DFT-PBE run on GaIn3Ag3Au in Amm2, -3% biaxial (010) strain at constant perpendicular cell length finished: density of states within about 0.2 eV of the Fermi level = 0.318 states/eV per atom, energy relative to the unstrained cell = 18.86 meV/atom, mean in-plane stress, positive in tension = -5.103 GPa
LDA (VWN) run on Al2CoRh in P4/mmm finished: density of states within about 0.2 eV of the Fermi level = 0.419 states/eV per atom, mean Fermi velocity = 3.222 10⁵ m/s, largest spin moment on one atom = 0.000 μB
optB88-vdW run on PbInLa2Si2 in Imm2 finished: density of states within about 0.2 eV of the Fermi level = 0.467 states/eV per atom
WC run on NbZrF6 in Fm-3m finished: density of states within about 0.2 eV of the Fermi level = 1.060 states/eV per atom